DFT results

According to r2SCAN, the (11-20) facet of VSn2 intermetallic [P6_422, hexagonal] (11.3 Å thin film) has a net magnetic moment of 0.69 μB/atom.
At the HSE06 level, the (010) facet of cesium ruthenium oxide Cs4RuO4 [C2/m, monoclinic] (6.6 Å thin film) shows a net magnetic moment of 0.22 μB/atom.
According to r2SCAN, RhCo5Ni2 [Pmmn] has a net magnetic moment of 1.42 μB/atom.
At the HISS level, the (010) facet of bismuth manganese selenide BiMnSe3 [P2_1/m, monoclinic] (7.3 Å thin film) shows a net magnetic moment of 0.80 μB/atom.
At the r2SCAN level, CoAg2Cu2 intermetallic [I4/mmm, tetragonal] shows a net magnetic moment of 0.35 μB/atom.
At the r2SCAN level, the (110) facet of Nb4VMn5 intermetallic [P4/mmm, tetragonal] (4.2 Å thin film) (remark: doubtful) shows a net magnetic moment of 0.72 μB/atom.
According to PBEsol, a film with its surfaces parallel to the (010) planes of Co2Pt2NiAl intermetallic (≈7-Å-thick layer with the outermost Al substituted by Ru, indices in the ordered crystal's lattice basis) has a net magnetic moment of 0.85 μB/atom.
According to HISS, the (100) facet of CoPd3Ni4 intermetallic [I4/mmm, tetragonal] (9.2 Å thin film) (remark: doubtful: the cells may be in different spin or electronic states, so their differences needn't come from the stated change) has a net magnetic moment of 0.78 μB/atom.